1. S1 Sb2 Se1 Te1 [No. 160]: PBE+D3(BJ) electron effective mass 0.12 m₀
2. ordered Sc$_{0.5}$In$_{0.25}$Al$_{0.25}$N [No. 25]: r2SCAN electron effective mass 0.56 m₀
3. Ge2 Mg1 O4 Sn1 [No. 38]: LDA electron effective mass 0.47 m₀
4. InB2Al3N6 [P1]: SCAN (remark: doubtful: the cells may differ in a second way, such as a distortion that only some of them made, so their differences needn't come from the stated change) electron effective mass 0.47 m₀
5. ordered W$_{0.5}$Mo$_{0.5}$O$_3$ [No. 31]: rev-vdW-DF2 electron effective mass 0.77 m₀
6. ordered Cd$_{0.75}$Zn$_{0.25}$Se$_{0.5}$Te$_{0.5}$ [No. 35]: PBE+D4 electron effective mass 0.06 m₀
7. Ag1 Cl6 Cs1 In1 K1 [No. 216]: PBEsol electron effective mass 0.26 m₀
8. Hf2 O2 S1 Te1 [No. 4]: LDA electron effective mass 0.93 m₀
9. Cl6 Hf1 K1 Rb1 [No. 216]: LDA (remark: doubtful) electron effective mass 1.80 m₀
10. Na6AuCuO4 [Cmmm]: PBE electron effective mass 1.05 m₀
11. Al1 B1 Cu2 Se4 [No. 82]: PBE+D3(BJ) electron effective mass 0.14 m₀
12. Mg2Cd4Te5S [Cm]: PBEsol (remark: doubtful: it relaxed to a cell whose proportions differ from the given one's by over 8%) electron effective mass 0.11 m₀
13. ordered Mg$_{0.5}$Cd$_{0.5}$GeP$_2$ [No. 82]: PBEsol+D3 (remark: doubtful) electron effective mass 0.23 m₀
14. H4 Li1 Na1 Pt1 [No. 119]: PW91 electron effective mass 0.53 m₀
15. rorisite (CaFCl) [P4/nmm]: PBE electron effective mass 0.71 m₀
16. As1 B1 [No. 156], 2D sheet, 1-layer: LDA electron effective mass 0.16 m₀